HfNiRhZn [#119] by rVV10 => density of states within about 0.4 eV of the Fermi energy 0.402 states/eV per atom